{"compound": "C15H12O5", "space_group": "P-1, no. 2", "method": "r²SCAN+rVV10", "distance to the next valence band [eV]": 0.05}
{"compound": "LaNb(PO4)2(SO4)", "space_group": "Cc, no. 9", "method": "DFT (r2SCAN)", "elastic constant (C44) [GPa]": 46.9, "elastic constant (C55) [GPa]": 46.8, "elastic constant (C66) [GPa]": 29.8, "elastic constant (C15) [GPa]": 14.5, "elastic constant (C25) [GPa]": -14.7, "elastic constant (C35) [GPa]": -1.9}
{"compound": "Y2Mg3Cu2", "space_group": "C2/m, no. 12", "method": "DFT (r2SCAN)", "interband ε2 (3 eV)": 6.3, "interband ε2 (5 eV)": 4.5}
{"compound": "BiPdTe", "space_group": "Pmn21", "method": "r²SCAN+rVV10", "electrons per atom (filled shells, Bi 6s)": 1.9, "band centre from the Fermi level (filled shells, Bi 6s) [eV]": -11.13, "electrons per atom (filled shells, Bi 6p)": 3.0, "band centre from the Fermi level (filled shells, Bi 6p) [eV]": -3.23, "electrons per atom (filled shells, Pd 4d)": 9.2, "band centre from the Fermi level (filled shells, Pd 4d) [eV]": -3.55}